Calculated properties

[r2SCAN+U] Fe5O(PO4)3 (P21/m): calculated energy gap = 1.10 eV
[DFT (r2SCAN)] Sc3Zn11 (Immm): calculated energy gap = 0.00 eV
[G0W0 with spin-orbit coupling] SrGe(PO4)2 (C2/m): calculated energy gap = 7.98 eV
[hybrid DFT (HSE06)] AlSiTe3 (P-31m): calculated energy gap = 1.72 eV
[hybrid DFT (HSE06)] wolframite-type MgWO4 (P2/c): calculated energy gap = 4.86 eV; vs experiment: band gap 4.06 eV (wolframite, direct, optical absorption)
[TASK] Cu6GeWS8 (F-43m): calculated energy gap = 1.19 eV
[DD-r2SCANH with spin-orbit coupling] wurtzite CdO: calculated energy gap = 1.03 eV; vs experiment: CdO (Fm-3m): optical gap 2.1 eV (mostly optical data, may exceed electronic gap)
[hybrid DFT (HSE06)] γ-SeO2: calculated energy gap = 5.12 eV